First-principles data

Crystal & Case & Method & Remark & (+5/-1) charge transition level above the VBM of amorphous InGaZnO4 [eV] \\
\hline
N_O point defect close to the interface of amorphous SiO2 on amorphous InGaZnO4 & 3.0 Å into the amorphous InGaZnO4 from interface 1, at a site bonded to 1 Ga + 1 In + 2 Zn & DFT (r2SCAN) & one site in one model; the glass itself may hold the carrier; includes a wider rearrangement of the stack; not converged with the cell's size; an unsure charge correction; the same calculation in HSE06 missed its lab check & 1.39 \\